Computed values

When an O atom (bonded to 2 In and 2 Zn at 1.96 to 2.16 Å) in amorphous InGaZnO4 of low density (5.53 g/cm³) (defect-free, quenched sample 2) is calculated with HSE06 on r²SCAN geometries (remark: such values missed their lab check; a learned potential made the glass), the nuclear quadrupole coupling constant C_Q of ¹⁷O is 1.95 MHz.

When the reaction 1/2 F2(g) → F(surface) on F-covered Cu(110) at a coverage of 5.6 F atoms/nm², starting from the clean surface (simulation cell with a 0.72 nm² cross-section parallel to the surface) is calculated with RPBE//r²SCAN+rVV10 (remark: r2SCAN+rVV10 missed its lab check), the avg. reaction energy, zero to current coverage is -2.83 eV and the average reaction energy from 2.8 per nm² to this coverage is -2.79 eV.